Computed values

GGA-PBEsol predicts that tetragonal BaTiO3 (space group P4mm) (at 4 GPa) (remark: doubtful) has a frequency of the lowest Γ-point optical mode (negative values denote imaginary frequencies) of -77.23 cm^-1 and an optical anisotropy Δn (n_e − n_o) of -0.074. In experiments on BaTiO3 (tetragonal, P4mm) at ambient pressure, the size of the birefringence is 0.073 (single crystal, 293 K, average of four crystals, optically negative).